Calculated properties

We ran PBE on CsFeS₂ [Immm] (under uniaxial strain of +1.5% in the [010] direction) (remark: doubtful: it relaxed to a cell whose proportions differ from the given one's by over 8%) and found that its calculated band gap is 0.77 eV.
We ran rev-vdW-DF2 on CrSSe [P3m1] (ε_biax = -0.5% in the (0001) plane) and found that its strain normal to the (0001) plane is 0.487 %.
When PtPdSi₂ [P2₁/m] is calculated with rev-vdW-DF2, the calculated band gap is 0.00 eV.
We ran PBE0@PBE on In₃AlGa₂N₆ [P31m] (under uniaxial strain of +1.5% in the [0001] direction) and found that its calculated smallest direct gap is 2.147 eV.
When PbSrSn₂O₆ [P4/mmm] is calculated with PBEsol (remark: doubtful: it includes the strain energy of another functional's geometry), the formation energy is -1.86 eV/atom.
When Ti₃Pd₃GeSi₂ [P6̄2m] (biaxially strained by -3.6% in the (0001) plane, cell otherwise fixed) is calculated with PET-OMat-S (machine-learned potential), the energy relative to the unstrained cell is 47.46 meV/atom and the mean in-plane stress, positive in tension is -15.22 GPa.
When CaMg₂As₂ [P3̄m1] (ε_biax = +1.6% in the (0001) plane) is calculated with PBEsol, the lattice constant a is 4.407 Å, the lattice constant c is 6.971 Å, the density is 3.378 g/cm³, the mean distance to the nearest neighbour is 2.752 Å, the shortest distance from As to its first shell of neighbours is 2.673 Å and the longest distance from As to its first shell of neighbours is 3.069 Å. In experiments on unstrained CaMg2As2 (Al2CaSi2 type, P-3m1), a = 4.34, c = 7.13 Å (X-ray diffraction) and the density is 3.4 g/cm³ (X-ray density).
We ran RPBE on SnSi₃O₈ [C2] (remark: doubtful: it includes the strain energy of another functional's geometry) and found that its formation energy is -2.31 eV/atom.